Computed values

- MoOCl$_4$ on a TiN(111) slab whose next N layer is fully exchanged for O, not dissociated, surface concentration 1.08E14 cm-2: r2SCAN+rVV10 (remark: not checked against measurements; an idealized termination; a bond of the surface opens) electronic adsorption energy ΔE$_{ads}$, exothermic negative -1.95 eV
- 4-layer stack of H-MoTe2 in AbA BcB CaC AbA stacking, notation starts at the bottom, capitals mark anions, charge added by symmetric dual gating, carriers thermalized at 300 K, structure kept fixed, step is the potential change from the lower vacuum to the upper, each extrapolated to the plane centered between the outermost atoms: r2SCAN+rVV10 (remark: this method missed its lab check) potential step ΔV at 3×10¹³ cm⁻² electron doping -25.1 mV